DFT results

Q: What does DFT (PBEsol) give for a (010) slab of orthorhombic Co5Pt6Cu [Cmmm, no. 65] (17.1 Å film)?
A: The mean nearest-neighbour (NN) spacing is 2.571 Å, the film thickness measured between the outermost atomic centers is 15.14 Å and the shortest interatomic distance is 2.508 Å.

Q: What does DFT (PBEsol) give for Au substituting for Cd in NiCd3 [Pm-3m] (16.7% Au)?
A: The average DOS within approximately ±0.4 eV of the Fermi level is 0.475 states/eV per atom.

Q: What does DFT (r2SCAN) give for the neutral In vacancy in orthorhombic ordered In0.5Sc0.5N [Pmc2_1, no. 26] (32-atom cell, from the pure elements)?
A: The E_form is 6.67 eV.

Task: estimate the hybrid DFT (HSE06) result for a (11-20) slab of hexagonal ordered LaNiGe0.5Si0.5 [P-6m2, no. 187] (4.1 Å film) (remark: doubtful: it includes the strain energy of another functional's geometry).
Answer: γ_surf 1.31 J/m²

Task: estimate the DFT (r2SCAN) result for a (101) slab of tetragonal CsIF [I4/mmm, no. 139] (8.5 Å film).
Answer: ionization potential (IP) 4.64 eV

Q: What does DFT (r2SCAN) give for orthorhombic Ti2V4Pd3 [Fmm2, no. 42]?
A: The volume is 14.6 Å³ per atom.

Q: What does DFT (PBEsol) give for monoclinic CsAsH [C2/m, no. 12]?
A: The vt (polycrystal) is 1.244 km/s and the θD from elastic constants is 136.6 K.

Q: What does DFT (r2SCAN) give for monoclinic ScZr5N6 [C2/m, no. 12]?
A: The shortest interatomic distance is 2.258 Å.

Task: estimate the r2SCAN+SOC result for tetragonal Ba4AgIn [P4/mmm, no. 123].
Answer: average DOS within approximately ±0.4 eV of the Fermi level 1.001 states/eV per atom

Q: What does DFT (r2SCAN) give for neutral antisite Ga on the Al sublattice (site 2 of 2) in tetragonal ordered IrGa0.2Al0.8 [P4/mmm, no. 123] (40-atom cell)?
A: The mean outward displacement of first-shell atoms from the defect site is 0.006 Å and the largest atomic shift in the host crystal is 0.013 Å.

Task: estimate the DFT (PBEsol) result for a (010) slab of orthorhombic CaCuIn2 [Cmcm, no. 63] (10.6 Å film).
Answer: mean nearest-neighbour (NN) spacing 2.771 Å, film thickness measured between the outermost atomic centers 8.869 Å and shortest interatomic distance 2.686 Å

Task: estimate the DFT (r2SCAN) result for rock-salt LiF.
Answer: unit cell dimension a 3.976 Å, D_calc 2.741 g/cm^3, mean nearest-neighbour (NN) spacing 1.988 Å and mean Li–neighbor distance (6 nearest neighbors) 1.988 Å
Experiment gives it a = 4.017 Å and a density of 2.639 g/cm³ (single crystal, 298 K).

Q: What does hybrid DFT (HSE06) give for a (100) slab of tetragonal YScSb [P4/nmm, no. 129] (6.4 Å film)?
A: The computed E_gap is 0.00 eV.

Q: What does DFT (PBEsol) give for Pt replacing Ru in monoclinic LaRuSi2 [P2_1/m, no. 11] (1 in 8)?
A: The average DOS within approximately ±0.4 eV of the Fermi level is 0.409 states/eV per atom.

Q: What does hybrid DFT (HSE06) give for a (101) slab of tetragonal ZrMnGe2 [P4/nmm, no. 129] (10.4 Å film)?
A: The average DOS within approximately ±0.2 eV of the Fermi level is 0.324 states/eV per atom, the spin polarisation of the electronic states near the Fermi level is 24.74 % and the highest spin moment of any atom is 4.219 μ_B.

Q: What does DFT (r2SCAN) give for CsMgTlTe2 [C2/m] (remark: doubtful: it includes the strain energy of another functional's geometry)?
A: The E_f is -0.95 eV/atom.